Computed values

Compound, Symmetry, Case, Method, Remark, Result
diamond (carbon), -, "Ag_C, charge state +2, total spin 1/2, approximate point group C3v", PBEsol on HSE06 geometries, -, net spin magnetization summed over all Ag sites 0.14 electrons; net spin magnetization summed over all C sites 0.86 electrons
wurtzite zinc oxide, P6₃mc, "Ag_Zn-Mg_Zn associate, +1 charge state, S = 1, near-C1 symmetry", r2SCAN on HSE06 geometries, -, net spin magnetization summed over all Ag sites 0.54 electrons; net spin magnetization summed over all Mg sites 0.00 electrons; net spin magnetization summed over all O sites 1.33 electrons; net spin magnetization summed over all Zn sites 0.14 electrons
baddeleyite-type hafnium oxide, -, "Ag_Hf, q = -2, S = 1/2, approximately C1 symmetry", r2SCAN on HSE06 geometries, -, net spin magnetization summed over all Ag sites 0.49 electrons; net spin magnetization summed over all Hf sites 0.01 electrons; net spin magnetization summed over all O sites 0.50 electrons
tetragonal strontium titanate, I4/mcm, "Ag_Ti, -1 charge state, S = 1, near-C1 symmetry", PBEsol on HSE06 geometries, some of the distortion may be the host's own, net spin magnetization summed over all Ag sites 0.76 electrons; net spin magnetization summed over all O sites 1.10 electrons; net spin magnetization summed over all Sr sites -0.02 electrons; net spin magnetization summed over all Ti sites 0.16 electrons
rutile germanium dioxide, -, "Ag_Ge, charge -1, spin 1, approx. D2h", r2SCAN on HSE06 geometries, -, net spin magnetization summed over all Ag sites 0.90 electrons; net spin magnetization summed over all Ge sites 0.02 electrons; net spin magnetization summed over all O sites 1.09 electrons
rock salt magnesium oxide, -, "Ag_Mg, charge 0, spin 1/2, about D4h symmetry", DD-PBE0 on HSE06 geometries, -, net spin magnetization summed over all Ag sites 0.53 electrons; net spin magnetization summed over all Mg sites 0.00 electrons; net spin magnetization summed over all O sites 0.47 electrons